The (001) surface of Ti2Au (I4/mmm) (22.3 Å film) was studied in vdW-DF-cx, where its surface energy γ equals 3.02 J m⁻².

The neutral iodine vacancy (V_I) (next to 3 K, 2 Na and 1 Tl) in K₂NaTlI₄ (P2/m) (32-atom simulation cell) was studied in r²SCAN, where its total magnetic moment per cell equals 1 μ_B and its largest on-site spin moment equals 0.247 μ_B.

Within PET-MAD-S 1.6 (machine-learned potential), Ca3Y3AsP2S3 (Cm) is found to have an atomic volume of 23.8 Å³ per atom.

The (0 0 1) facet of Hf₂Nb₂C₃ (C2/m) (10.7 Å thick film) was studied in HSE (remark: doubtful: it includes the strain energy of another functional's geometry), where its surface energy γ equals 2.47 J m⁻².

Within GGA-PBEsol, Ag3CuCo2Sn2 (R-3m) is found to have an average DOS within approximately ±0.4 eV of the Fermi level of 0.622 states/eV per atom.

γ-Nb₅Si₃ was studied in WC, where its average DOS within approximately ±0.4 eV of the Fermi level equals 0.719 states/eV per atom.

Within r²SCAN, Mo substituting for Ti in SrTiIr (P4/nmm) (1 in 8) is found to have an energy of substitution of 1.46 eV.

Within HISS, YScInN₃ (P4/nmm) is found to have a calculated energy gap of 2.30 eV.

Within HSE, the (0 1 0) facet of GaAlAsSb (Pmc2₁) (7.2 Å thick film) is found to have a valence band maximum below the vacuum level of 5.00 eV.

The (101̄0) facet of Nb₂CrFe₃ (P6₃/mmc) (12.5 Å thick film) was studied in GGA-PBEsol, where its total magnetic moment per atom equals 0.45 Bohr magnetons per atom.

The (1 0 1) facet of Y₃Ge₂ (P4/mbm) (7.3 Å thick film) was studied in r²SCAN+SOC, where its average DOS within approximately ±0.2 eV of the Fermi level equals 0.834 states/eV per atom.

Within r²SCAN, Li substituting for Ge in thortveitite-type Sc2Ge2O7 (C2/m) (12.5% Li) is found to have a lattice parameter a of 6.556 Å, a b lattice parameter of 8.770 Å, a cell length c of 4.923 Å, a mean distance between the dopant and its 4 nearest neighbours of 1.938 Å and a change in average atomic volume of 0.562 %.

The (1 1 0) facet of Co₂PdNi₂ (I4/mmm) (5.4 Å thick film) was studied in HSE (remark: doubtful: the cells may be in different spin or electronic states, so their differences needn't come from the stated change), where its average DOS within approximately ±0.2 eV of the Fermi level equals 0.233 states/eV per atom, its spin polarization around the Fermi energy equals -11.30 % and its largest on-site spin moment equals 2.485 μ_B.

Carbon-site silicon (Si_C) (site 2 of 3) in Ta₄TiC₅ (R3̄m) (substituted fraction x = 1/20) was studied in HSE, where its energy of substitution equals 4.14 eV.

Within HSE, MgZn₃S₂TeSe (Pm) is found to have a conduction-band effective mass of 0.19 m_0.

Within r²SCAN, a neutral copper antisite on the lutetium site (Cu_Lu) in LuCu₂O₄ (I4₁/a) (28-atom simulation cell) is found to have a total magnetic moment per cell of 1.969 μ_B and a largest on-site spin moment of 0.599 μ_B.